Q: What does HSE06 on r2SCAN geometries give for an O atom (bonded to 1 In and 2 Ga at 1.83 to 2.13 Å) in amorphous InGaZnO4 of low density (5.24 g/cm³) (defect-free, quenched sample 2) (remark: such values missed their lab check; a learned potential made the glass)?
A: The oxygen-17 quadrupolar coupling C_Q is 3.93 MHz.